Calculated properties

According to r²SCAN, the (100) facet of L10 iron palladium (#123) has a specific surface energy of 1.9 J/m2.
At the r²SCAN level, the (010) facet of orthorhombic Sc₃IrO (#63) shows a specific surface energy of 1.3 J/m2.
According to r²SCAN+rVV10, the (11-21) facet of β-ditantalum nitride has a specific surface energy of 2.8 J/m2.
According to r²SCAN+rVV10, the (10-1) facet of triclinic Hf₇TiO₁₆ (#1) has a specific surface energy of 1.6 J/m2.
At the LDA level, the (221) surface of NdPt3 (Pm-3m) shows a specific surface energy of 1.7 J/m2.
At the r²SCAN level, the (30-31) facet of hexagonal BaPd₃Au₂ (#191) shows a specific surface energy of 1.1 J/m2.
According to r²SCAN, the (201) surface of BaPr2PdO5 (P4/mbm) has a specific surface energy of 1.4 J/m2.
According to r²SCAN+rVV10, the (10-12) surface of In2BiSe (P-3m1) has a specific surface energy of 0.5 J/m2.
According to r²SCAN+rVV10, the (110) facet of tetragonal Na₂HgSiSe₄ (#121) has a specific surface energy of 0.3 J/m2.
According to r²SCAN+rVV10, the (310) facet of zircon-type praseodymium orthovanadate has a specific surface energy of 0.9 J/m2.
According to r²SCAN, the (112) facet of monoclinic Fe₈Co₂Si (#12) has a specific surface energy of 2.4 J/m2.
At the r²SCAN level, the (111) facet of tetragonal Hf₂ZrSi₂ (#127) shows a specific surface energy of 2.1 J/m2.
According to r²SCAN+rVV10, the (30-31) surface of LaVGe3 (P63/mmc) has a specific surface energy of 1.5 J/m2.
At the r²SCAN level, the (001) surface of SnC6P2H18Cl4 (P21/c) shows a specific surface energy of 0.1 J/m2.
According to r²SCAN+rVV10, the (101) surface of SbAsS3 (Pnma) has a specific surface energy of 0.2 J/m2.
At the r²SCAN level, the (100) facet of cubic Mg₄Rh₇As₆ (#229) shows a specific surface energy of 1.4 J/m2.
According to r²SCAN, the (010) facet of orthorhombic NiGeSb (#61) (spin-paired calculation) has a specific surface energy of 0.7 J/m2.
According to r²SCAN+rVV10, the (106) surface of CuCdAlTe3 (I-42d) has a specific surface energy of 0.5 J/m2.
According to r²SCAN, the (100) facet of wurtz-kesterite Li₂ZnSnSe₄ has a specific surface energy of 0.4 J/m2.
At the r²SCAN level, the (310) facet of tetragonal ThCu₄Al₈ (#139) shows a specific surface energy of 1.3 J/m2.
According to PBEsol, the (001) facet of orthorhombic HfGe (#62) has a specific surface energy of 1.5 J/m2.
At the r²SCAN level, the (010) facet of orthorhombic BaCaGdNbO₆ (#16) shows a specific surface energy of 1.1 J/m2.
According to PBEsol, the (100) facet of monoclinic La₂Pt₄B (#11) has a specific surface energy of 1.1 J/m2.
According to PBEsol, the (11-20) facet of hexagonal Ta₂V₃Si (#194) has a specific surface energy of 2.8 J/m2.
At the r²SCAN level, the (011) surface of LiSbO3 (Pnna) shows a specific surface energy of 1.1 J/m2.
According to r²SCAN, the (2-1-14) facet of colquiriite lithium calcium aluminum fluoride has a specific surface energy of 0.7 J/m2.
According to r²SCAN+rVV10, the (102) facet of tetragonal AgCuCdSiTe₄ (#82) has a specific surface energy of 0.5 J/m2.
According to r²SCAN, the (10-12) facet of hexagonal TaV₂C (#194) has a specific surface energy of 2.7 J/m2.
According to r²SCAN, the (001) facet of orthorhombic Zr₃PbC (#62) has a specific surface energy of 1.7 J/m2.
According to r²SCAN+rVV10, the (10-13) facet of trigonal In₂SeS (#156) (remark: perhaps lowered by a distortion) has a specific surface energy of 0.3 J/m2.
According to r²SCAN, the (11-21) facet of β-diplatinum silicide has a specific surface energy of 1.4 J/m2.
According to r²SCAN, the (22-1) facet of monoclinic Mg₂Ag₅Ga₃ (#15) has a specific surface energy of 0.8 J/m2.